At the LDA level, Ga2AlBAs4 (space group R3m, No. 160) (remark: doubtful: the gap is so narrow that the bands may be inverted) shows an electron effective mass of 0.11 electron masses. At the HSE06 level, ZrTi2GeO8 (space group P2, No. 3) shows a calculated band gap of 4.27 eV.